Compound	Space group	Theory	Worst-axis ρ0λ [×10⁻¹⁶ Ω m²]
Pt₂IrRhLa₈	P2/m, no. 10	r2SCAN meta-GGA	41.1